Calculated properties

formula	case	functional	remark	binding energy Eb of the hafnium 4f7/2 level with respect to the Fermi energy after calibration to one experimental line [eV]
bare C54-phase TiSi2(001)	Hf atom (bonded to 4 Cl, and to 2 Si and 2 Ti of the surface) of intact adsorbed HfCl4, 0.64 nm⁻² coverage	r²SCAN ΔSCF on r²SCAN+rVV10 geometries	its lab check passed, but had no case like this; the thin slab distorts; the surface is metastable, as it has a lower form; partly dissociated, with a bond stretched by over 18%; its calibration, in a metal, may not carry over; less sure for a transition metal in a compound	15.24